Simulation summary

[HSE06] CaPtZnAl₂ (space group I4mm): formation energy = -0.69 eV/atom
[PBEsol] LaAgIn3 (space group I4mm): formation energy = -0.40 eV/atom
[MS1] Ba2Mg2SeS3 (space group Pmm2): formation energy = -1.89 eV/atom
[vdW-DF-cx] ZrTaSnSe₆ (space group P3m1): formation energy = -0.80 eV/atom
[HSE06] WNbMo₃ (space group R3m): formation energy = -0.08 eV/atom
[HSE06] AlGeSb (space group P3̄m1): formation energy = -0.04 eV/atom
[PBEsol] CaMgS₂ (space group R3̄m): formation energy = -1.84 eV/atom
[r2SCAN] FrLiS (space group Cmcm): formation energy = -1.19 eV/atom
[PBEsol] MgZnGeSe₂S₂ (space group C2): formation energy = -0.70 eV/atom
[r2SCAN] MgZnSe₂ (space group Pmn2₁): formation energy = -1.07 eV/atom
[rVV10] NbMoS3Se (space group P3m1): formation energy = -0.97 eV/atom
[MS-B86bl] Mg₄CuGa (space group I422): formation energy = -0.13 eV/atom
[rVV10] GeSc₂Te₄ (space group R3̄m): formation energy = -0.83 eV/atom
[LAK] RbYO₂ (space group P6₃/mmc) (remark: doubtful: it includes the strain energy of another functional's geometry): formation energy = -3.03 eV/atom
[PBEsol] Ti₃WAl₂ (space group P3̄m1): formation energy = -0.35 eV/atom
[WC] KLaTe₂ (space group R3m) (remark: doubtful: it includes the strain energy of another functional's geometry): formation energy = -1.44 eV/atom
[BEEF-vdW] Ta3Ir (space group Pm-3n): formation energy = -0.46 eV/atom
[TM] NaBaAgHfSe₄ (space group I4̄) (remark: doubtful: it includes the strain energy of another functional's geometry): formation energy = -1.19 eV/atom
[r2SCAN] Zr₂Zn₂GaGe (space group P6̄m2): formation energy = -0.52 eV/atom
[AM05] Mo3Al5 (space group Fmm2): formation energy = -0.13 eV/atom
[r2SCAN] Mg₂PtAg (space group Pmmm): formation energy = -0.56 eV/atom
[r2SCAN+SOC] Ti₂PdAg (space group P4/mmm): formation energy = -0.20 eV/atom
[HSE06] BaAgAuSe2 (space group Cmme): formation energy = -0.99 eV/atom
[PBEsol] Zn₅S₄Se (space group I4̄): formation energy = -0.79 eV/atom
[r2SCAN] MnPd₅P (space group P4/mmm): formation energy = -0.54 eV/atom
[rVV10] HfSnPtSe₆ (space group P312): formation energy = -0.58 eV/atom
[PBEsol] In₄NPAs₂ (space group I4̄): formation energy = -0.08 eV/atom
[HSE06] Ge₃Si₃C₂ (space group Cm): formation energy = 0.28 eV/atom
[BEEF-vdW] Cs2SeN2 (space group R-3m): formation energy = -0.71 eV/atom
[PBEsol] LaInF₆ (space group Fm3̄m): formation energy = -3.28 eV/atom
[PET-OMat-S (machine-learned potential)] Cd₃SeTe₂ (space group P3m1): formation energy = -0.50 eV/atom
[PBEsol] HfS (space group P6₃/mmc): formation energy = -1.57 eV/atom